HSE06 predicts that a substitutional Ag impurity at the Si site (AgSi) in 4H-silicon carbide (4H, charge state 0, S = 3/2, hexagonal Si site, approximately C_3v symmetry) has a net unpaired spin on all silver atoms combined of 0.46 electrons, a net unpaired spin on all carbon atoms combined of 2.34 electrons and a net unpaired spin on all silicon atoms combined of 0.20 electrons. r2SCAN on HSE06 geometries gives a substitutional Ag impurity at the Hf site (AgHf) in m-hafnium oxide (defect charge 0, electron spin 1/2, point symmetry ~C1) a net unpaired spin on all silver atoms combined of 0.01 electrons, a net unpaired spin on all hafnium atoms combined of -0.03 electrons and a net unpaired spin on all oxygen atoms combined of 1.02 electrons. r2SCAN on HSE06 geometries gives Ag on Zn's site next to Mg on Zn's site in wurtzite ZnO (P63mc) (charge 0, spin 1/2, about C1 symmetry) a net unpaired spin on all silver atoms combined of 0.37 electrons, a net unpaired spin on all magnesium atoms combined of 0.00 electrons, a net unpaired spin on all oxygen atoms combined of 0.58 electrons and a net unpaired spin on all zinc atoms combined of 0.05 electrons.